Computed values

| Crystal | Symmetry | System | Functional | Remark | Result |
|---|---|---|---|---|---|
| monoclinic HfO2 | P2_1/c, #14 | Ti_Hf–C_O center, ground-state structure at each charge state q | DD-r2SCAN | not checked against measurements | relaxation volume (charge state -2, electron reservoir at the VBM) 4.7 Å3; relaxation volume for q = -2, E_F at the CBM 2.2 Å3; ∂E^f/∂ε_biax, (001) plane, tensile ε > 0, q = -2, E_F = VBM -30 meV/%; slope of defect formation energy vs. tensile strain, uniaxial stress along [100], charge -2, Fermi level at the valence band edge -104 meV/% |
| InGaZnO4 | P2/m, #10 | Ag_i defect, ordered cation arrangement, most stable configuration along its hopping path | r2SCAN meta-GGA | a rival form or path lies close; energies and stresses disagree on it; not checked against measurements | relaxation volume (charge state +1, electron reservoir at the VBM) 22.9 Å3; relaxation volume for q = +1, E_F at the CBM 26.1 Å3 |